Q: What does LDA (VWN) give for kappa-Co3AlC?
A: The density of states within about 0.2 eV of the Fermi energy is 0.511 states/eV per atom.

Q: What does DFT-r2SCAN give for Cu2 Rh1 Zn4 (I4/mmm) (in the unit cell of RhPt2Zn4)?
A: The density of states within about 0.2 eV of the Fermi energy is 0.296 states/eV per atom.

Task: estimate the rSCAN result for B1 Ca2 Ir1 (R3m).
Answer: density of states within about 0.2 eV of the Fermi energy 0.541 states/eV per atom

Q: What does DFT-HSE06 give for RuAl (ruthenium monoaluminide) (P213)?
A: The density of states within about 0.2 eV of the Fermi energy is 0.507 states/eV per atom.

Q: What does HISS give for Al2 Ba1 Rh3 (P6/mmm) (remark: doubtful: differences from other cells or methods may come from unequal k-meshes, smearings or other settings)?
A: The density of states within about 0.2 eV of the Fermi energy is 0.278 states/eV per atom.

Q: What does DFT-r2SCAN give for Ag1 Al4 Mg1 (C2/m) ((001) in-plane biaxial strain of +1.6%)?
A: The density of states within about 0.2 eV of the Fermi energy is 0.348 states/eV per atom and the mean in-plane stress σ∥ (positive = tensile) is 1.343 GPa.

Q: What does DFT-HSE06 give for YSc2S3 (P-3m1)?
A: The density of states within about 0.2 eV of the Fermi energy is 0.451 states/eV per atom.

Task: estimate the BLYP result for Ti3Co2In3 (P-62m) (on the lattice of Zr3Co2In3).
Answer: density of states within about 0.2 eV of the Fermi energy 0.711 states/eV per atom